Calculated properties

* SnTeSe4 [#10]: r2SCAN+rVV10 average Sn Bader charge 1.35 e, average Te Bader charge 0.90 e, average Se Bader charge -0.56 e
* Ca2Pd3Sn2 [#160]: DFT (r2SCAN) ħω_p (intraband, unscreened) 4.40 eV, minimum principal-axis bare plasma energy ħω_p,min 4.07 eV, lowest plasmon energy 11.98 eV, solar absorptance of an opaque sample 39 %, luminous transmittance T_lum for a 10 nm thin film 39 %, hyperbolic window width 0.00 eV
* BiGaCl4 [#15]: r2SCAN+rVV10 calculated lowest direct energy gap with spin–orbit effects 2.32 eV
* Ru2HfAl [P4/mmm]: DFT (r2SCAN) absorption cross section per unit volume of a small sphere in water from 400 to 700 nm 8.9 μm²/μm³, absorption cross section per unit volume of a small sphere in water from 700 to 1350 nm 9.3 μm²/μm³